According to PBE0, Li in an interstitial position (Liᵢ) in m-HfO₂ (remark: some electrons of Li_i(-1) may be the host's own) has a (+/-) transition level above the valence band of 5.82 eV. At the hybrid DFT (HSE06) level, S on Cd's site in wurtzite CdS [P63mc] (remark: further charges may be stable) shows a (2+/+) double donor level above the valence band of 0.36 eV, a (2+/+) double donor level below the conduction band of 1.87 eV, a (+/0) donor level above the valence band of 0.71 eV, a (+/0) donor level below the conduction band of 1.52 eV, a (0/2-) transition level above the valence band of 1.96 eV and a (0/2-) transition level below the conduction band of 0.27 eV. At the hybrid DFT (HSE06) level, F at the O position (F_O) in GeO [Pca2₁] (remark: further charges may be stable) shows a (+/-) transition level above the valence band of 1.63 eV and a (+/-) transition level below the conduction band of 1.08 eV. According to r2SCAN+rVV10 with HSE06 band edges, Te vacancy in Sc2GeTe4 [C2/m] (site 4i at 0.12 0 0.46) (remark: further charges may be stable) has a (2+/0) transition level above the valence band of 0.67 eV and a (2+/0) transition level below the conduction band of 0.13 eV. According to hybrid DFT (HSE06), a vacant Cu site (Va_Cu) in HgCu₂GeSeS₃ [Cm] has a (0/-) acceptor level above the valence band of 0.04 eV and a (0/-) acceptor level below the conduction band of 0.90 eV. At the r2SCAN with HSE06 band edges level, C on P's site in Cd2SnGeP4 [I-4] shows a (0/-) acceptor level above the valence band of 0.03 eV and a (0/-) acceptor level below the conduction band of 1.37 eV. According to DD-RSH-CAM, In on P's site in Ba3In2P4 [C2/c] (site 8f at 0.12 0.33 0.03) (remark: further charges may be stable) has a (4+/+) transition level above the valence band of 0.27 eV, a (4+/+) transition level below the conduction band of 1.65 eV, a (+/0) donor level above the valence band of 0.60 eV, a (+/0) donor level below the conduction band of 1.33 eV, a (0/-) acceptor level above the valence band of 0.91 eV and a (0/-) acceptor level below the conduction band of 1.01 eV. According to hybrid DFT (HSE06), F on S's site in rock-salt SrS [Fm-3m] has a (+/0) donor level above the valence band of 3.39 eV and a (+/0) donor level below the conduction band of 0.05 eV.